DFT results

We ran DFT-PBEsol on Ca2ZnN2 in I4/mmm, #139 (on the lattice of Sr2ZnN2) and found that its average distance from each atom to its closest neighbor is 2.066 Å and its average Ca-site bond length (5 nearest neighbors) is 2.651 Å.
When Ga2Al2P3As in Amm2 (+3.6% shear strain between [001] and [010]) is calculated with DFT-PBEsol, the average distance from each atom to its closest neighbor is 2.364 Å, the shortest As–neighbor distance in the first coordination shell is 2.415 Å and the maximum first-shell bond length around arsenic is 2.447 Å.
We ran DFT-PBE on Ti4Co5Pt in P4/mmm, #123 (+3% biaxial strain in the (001) plane, other dimensions held) and found that its average distance from each atom to its closest neighbor is 2.549 Å, its shortest Pt–neighbor distance in the first coordination shell is 2.704 Å and its maximum first-shell bond length around platinum is 3.117 Å.
We ran DFT-PBE on a 2D form of In2SeS (+0.5% biaxial strain in its plane) and found that its average distance from each atom to its closest neighbor is 2.616 Å, its geometric thickness (center to center of the outermost atoms) is 5.256 Å, its shortest S–neighbor distance in the first coordination shell is 2.572 Å and its maximum first-shell bond length around sulfur is 2.572 Å.
We ran DFT (LDA) on stishovite (SiO2) (+3.6% shear strain between [100] and [001]) and found that its average distance from each atom to its closest neighbor is 1.743 Å, its shortest O–neighbor distance in the first coordination shell is 1.743 Å and its maximum first-shell bond length around oxygen is 1.798 Å.
When HfSiC2 in P63mc (on the lattice of TiSiC2) is calculated with DFT-PBEsol, the average distance from each atom to its closest neighbor is 1.894 Å and the average Hf-site bond length (4 nearest neighbors) is 2.052 Å.
When Sn7Si5 in P3m1, #156 (+2.4% uniaxial strain along [11-20], other dimensions held) is calculated with DFT-PBEsol, the average distance from each atom to its closest neighbor is 2.603 Å, the shortest Sn–neighbor distance in the first coordination shell is 2.612 Å and the maximum first-shell bond length around tin is 2.803 Å.
When CaSnF6 in R-3, #148 (on the lattice of CdSnF6) is calculated with DFT-PBE, the average distance from each atom to its closest neighbor is 2.032 Å and the average Ca-site bond length (6 nearest neighbors) is 2.267 Å.
We ran DFT-r2SCAN on SnPb2Si3Ge6 in P31m, #157 (-2.4% biaxial strain in the (0001) plane, other dimensions held) and found that its average distance from each atom to its closest neighbor is 2.483 Å, its shortest Pb–neighbor distance in the first coordination shell is 2.609 Å and its maximum first-shell bond length around lead is 2.650 Å.
When Sr2GaMnO5F in Pmmm, #47 (+3% shear strain between [100] and [001]) is calculated with DFT-PBEsol (remark: not the ground state), the average distance from each atom to its closest neighbor is 2.039 Å, the shortest Sr–neighbor distance in the first coordination shell is 2.590 Å and the maximum first-shell bond length around strontium is 2.821 Å.
We ran DFT-PBE on In2Al3BN6 in P3m1 (on the lattice of Ga2Al3BN6) and found that its average distance from each atom to its closest neighbor is 1.806 Å and its average In-site bond length (4 nearest neighbors) is 2.023 Å.
When W2TiTaO8 in Cm, #8 (on the lattice of W2TiVO8) is calculated with DFT-r2SCAN, the average distance from each atom to its closest neighbor is 1.927 Å and the average Ta-site bond length (6 nearest neighbors) is 1.998 Å.
We ran DFT-PBE on Bi2Se3O10 in C2/c (-3.6% biaxial strain in the (001) plane, other dimensions held) and found that its average distance from each atom to its closest neighbor is 1.790 Å, its shortest Bi–neighbor distance in the first coordination shell is 2.270 Å and its maximum first-shell bond length around bismuth is 2.287 Å.
We ran DFT-PBEsol on SiGe in P63mc, #186 (-4.5% biaxial strain in the (0001) plane, other dimensions held) and found that its average distance from each atom to its closest neighbor is 2.326 Å, its shortest Si–neighbor distance in the first coordination shell is 2.300 Å and its maximum first-shell bond length around silicon is 2.368 Å.
When TlGaBi2 in P4/mmm, #123 (+1.6% uniaxial strain along [100], other dimensions held) is calculated with DFT-PBEsol, the average distance from each atom to its closest neighbor is 3.360 Å, the shortest Bi–neighbor distance in the first coordination shell is 3.360 Å and the maximum first-shell bond length around bismuth is 3.462 Å.
We ran DFT-r2SCAN on PbTi2SiO6 in P4mm (on the lattice of PbTi2GeO6) and found that its average distance from each atom to its closest neighbor is 1.917 Å and its average Si-site bond length (4 nearest neighbors) is 1.948 Å.